DFT results

Task: estimate the HSE06 hybrid DFT result for a N3≡Ga• dangling bond near the HfO<sub>2</sub>/GaN(0001) interface (0.7 Å into the GaN from interface 1, the Ga face, (0001), of GaN against HfO2, total charge 0, reaction: Ga• + NH3 → Ga-NH2 + H) (remark: one path at one site in one model; the released atom ends up bonded, not free; the path may cross electronic states; an end point may not be fully relaxed; may include a change elsewhere in the stack; more than one step, with one saddle converged; not checked against measurements).
Answer: transition-state energy relative to the isolated neutral dangling bond and gas-phase NH<sub>3</sub> 1.20 eV

Q: What does RPBE give for a threefold-coordinated Ge atom with one dangling bond and three Ge neighbours, near the interface between SiO<sub>2</sub> and Ge(001) (0.7 Å into the Ge from interface 1, total charge 0, reaction: Ge• + NH3 → Ge-NH2 + H) (remark: one path at one site in one model; the released atom ends up bonded, not free; the bonds that change differ from those named; not checked against measurements)?
A: The transition-state energy relative to the isolated neutral dangling bond and gas-phase NH<sub>3</sub> is 2.44 eV.